First-principles data

r2SCAN on HSE06 geometries run on wurtzite GaN, (Mg_Ga + v_N) complex, charge +1, spin 1/2, about Cs symmetry, nucleus: Ga with 4 N at 1.93 to 2.00 Å, 5.29 Å from the atom with the most spin, mean of 2 alike (remark: this charge is never the stable one) finished: nuclear quadrupole coupling constant (NQCC) of gallium-69 = 16.4 MHz, Voronoi spin population of the atom = 0.004 electrons